Calculated properties

transition-state theory on r2SCAN+rVV10 (no better than guessing on published processes) gives the initial uptake of MoO2Cl2 after the inhibitor acetylacetone (enol) (100 Pa; a full layer wherever it stays) on bare W(110) versus amorphous HfO2 with 6.7 OH per nm² (precursor at 10 Pa) (remark: this method missed its lab check on sticking probabilities; first steps on ideal surfaces, not a film's selectivity; one patch of a glass that a learned potential made; this approach missed its lab check on selectivity; uptake on HfO2 is rough; uptake on W(110) is rough) a log10 uptake rate on W(110) minus log10 uptake rate on HfO2 at 250 °C of 3.5 and a log10 uptake rate on W(110) minus log10 uptake rate on HfO2 at 400 °C of 2.8.